| crystal | symmetry | theory | remark | effective mass of electrons [m0] |
|---|---|---|---|---|
| HgMg<sub>3</sub>S<sub>2</sub>Te<sub>2</sub> | P3m1 | r2SCAN | - | 0.17 |
| ZrNb3O6 | R-3 | r²SCAN+D3(BJ)-ATM | - | 2.47 |
| PbGa2S2Se2 | Cccm | r²SCAN+rVV10 | - | 0.37 |
| Ga<sub>2</sub>CdO<sub>4</sub> | Imma | HISS | - | 0.27 |
| NbTaNa<sub>2</sub>O<sub>6</sub> | Imm2 | MS0 | - | 0.48 |
| LiTiRuP | F-43m | PBEsol | - | 0.64 |
| YSi<sub>2</sub>NbO<sub>8</sub> | I-4 | PBEsol | doubtful | 4.53 |
| In<sub>3</sub>AlO<sub>4</sub>Cl<sub>4</sub> | Fmm2 | r²SCAN+D3(BJ) | - | 0.37 |
| Bi<sub>2</sub>Sr<sub>3</sub>O<sub>8</sub> | R-3m | PBEsol | - | 0.26 |
| Ca<sub>2</sub>BrF<sub>3</sub> | Pn-3m | PBEsol | - | 0.52 |
| AlCuBeSe<sub>3</sub> | Cm | LDA | - | 0.14 |
| AgMgLiTe<sub>2</sub> | I-4m2 | PBEsol | - | 0.13 |